Crystal  Symmetry  System  Method  Result
WGeC2  P3m1  on the lattice of WSiC2  GGA-PBEsol  basal-plane ρλ 17.26 10⁻¹⁶ Ω m²; ρλ figure of merit for c-axis transport 18.59 10⁻¹⁶ Ω m²
TaCoCuAl  P4mm  -  PW91  basal-plane ρλ 8.930 10⁻¹⁶ Ω m²; ρλ figure of merit for c-axis transport 28.25 10⁻¹⁶ Ω m²
hexagonal close-packed Lu  -  -  GGA-PBEsol  basal-plane ρλ 13.46 10⁻¹⁶ Ω m²; ρλ figure of merit for c-axis transport 5.788 10⁻¹⁶ Ω m²
Y2C  R-3m, #166  (0001)-plane biaxial strain: +3%  r²SCAN  basal-plane ρλ 21.36 10⁻¹⁶ Ω m²; ρλ figure of merit for c-axis transport 79.33 10⁻¹⁶ Ω m²; elastic strain energy 23.67 meV per atom; average in-plane normal stress (+ tensile, − compressive) 5.207 GPa
hcp Ag  P63/mmc, #194  (0001)-plane biaxial strain: +0.5%  GGA-PBE  basal-plane ρλ 8.498 10⁻¹⁶ Ω m²; ρλ figure of merit for c-axis transport 8.958 10⁻¹⁶ Ω m²; average in-plane normal stress (+ tensile, − compressive) 0.813 GPa
TaNi2  I4/mmm, #139  -  r²SCAN  basal-plane ρλ 12.41 10⁻¹⁶ Ω m²; ρλ figure of merit for c-axis transport 16.39 10⁻¹⁶ Ω m²
WTaCSi  P3m1, #156  lattice fixed to that of WMoCSi  r²SCAN  basal-plane ρλ 12.55 10⁻¹⁶ Ω m²; ρλ figure of merit for c-axis transport 10.61 10⁻¹⁶ Ω m²
β-Sn  -  (001)-plane biaxial strain: +3%  GGA-PBEsol  basal-plane ρλ 7.577 10⁻¹⁶ Ω m²; ρλ figure of merit for c-axis transport 9.126 10⁻¹⁶ Ω m²; elastic strain energy 15.42 meV per atom; average in-plane normal stress (+ tensile, − compressive) 2.947 GPa
α-Ti  -  (0001)-plane biaxial strain: +1.5%  r²SCAN  basal-plane ρλ 12.38 10⁻¹⁶ Ω m²; ρλ figure of merit for c-axis transport 10.92 10⁻¹⁶ Ω m²; elastic strain energy 5.214 meV per atom; average in-plane normal stress (+ tensile, − compressive) 3.114 GPa
B2 LuAu  Pm-3m, #221  (001) in-plane biaxial strain of +3%, no out-of-plane cell relaxation  GGA-PBEsol  basal-plane ρλ 11.19 10⁻¹⁶ Ω m²; ρλ figure of merit for c-axis transport 12.64 10⁻¹⁶ Ω m²; average in-plane normal stress (+ tensile, − compressive) 6.257 GPa
IrCuGa2  P4/mmm, #123  -  r²SCAN  basal-plane ρλ 20.57 10⁻¹⁶ Ω m²; ρλ figure of merit for c-axis transport 9.155 10⁻¹⁶ Ω m²
AlB2-type TaB2  P6/mmm, #191  -  GGA-PBEsol  basal-plane ρλ 5.777 10⁻¹⁶ Ω m²; ρλ figure of merit for c-axis transport 5.560 10⁻¹⁶ Ω m²
TaRuRhTi  P4mm, #99  -  r²SCAN  basal-plane ρλ 9.314 10⁻¹⁶ Ω m²; ρλ figure of merit for c-axis transport 7.327 10⁻¹⁶ Ω m²
PtAu  R-3m, #166  -  r²SCAN  basal-plane ρλ 7.333 10⁻¹⁶ Ω m²; ρλ figure of merit for c-axis transport 10.84 10⁻¹⁶ Ω m²
In  I4/mmm, #139  at p = 0.5 GPa  AM05  basal-plane ρλ 6.606 10⁻¹⁶ Ω m²; ρλ figure of merit for c-axis transport 7.438 10⁻¹⁶ Ω m²
MoW2  I4/mmm, #139  -  GGA-PBEsol  basal-plane ρλ 7.378 10⁻¹⁶ Ω m²; ρλ figure of merit for c-axis transport 7.186 10⁻¹⁶ Ω m²
WMoN  R3m, #160  -  GGA-PBEsol  basal-plane ρλ 9.370 10⁻¹⁶ Ω m²; ρλ figure of merit for c-axis transport 12.83 10⁻¹⁶ Ω m²
body-centered cubic Rb  -  (001)-plane biaxial strain: -0.8%  PBE+SOC  basal-plane ρλ 22.23 10⁻¹⁶ Ω m²; ρλ figure of merit for c-axis transport 22.38 10⁻¹⁶ Ω m²; elastic strain energy 0.142 meV per atom; average in-plane normal stress (+ tensile, − compressive) -0.050 GPa
NbW2  P-3m1, #164  -  GGA-PBEsol  basal-plane ρλ 7.842 10⁻¹⁶ Ω m²; ρλ figure of merit for c-axis transport 8.029 10⁻¹⁶ Ω m²
NbTa2  P-3m1, #164  lattice fixed to that of NbMo2  GGA-PBEsol  basal-plane ρλ 4.630 10⁻¹⁶ Ω m²; ρλ figure of merit for c-axis transport 4.928 10⁻¹⁶ Ω m²
gamma-TiCu  P4/nmm, #129  -  r²SCAN  basal-plane ρλ 9.780 10⁻¹⁶ Ω m²; ρλ figure of merit for c-axis transport 16.00 10⁻¹⁶ Ω m²
TaGaN2  P3m1  on the lattice of TaAlN2  r2SCAN+D3(BJ)-ATM  basal-plane ρλ 16.40 10⁻¹⁶ Ω m²; ρλ figure of merit for c-axis transport 9.536 10⁻¹⁶ Ω m²
GaCu  P3m1, #156  -  r²SCAN  basal-plane ρλ 7.297 10⁻¹⁶ Ω m²; ρλ figure of merit for c-axis transport 8.995 10⁻¹⁶ Ω m²
Li  Im-3m  -3% biaxial strain in the (001) plane  optB88-vdW  basal-plane ρλ 9.328 10⁻¹⁶ Ω m²; ρλ figure of merit for c-axis transport 9.314 10⁻¹⁶ Ω m²; elastic strain energy 0.101 meV per atom; average in-plane normal stress (+ tensile, − compressive) -0.054 GPa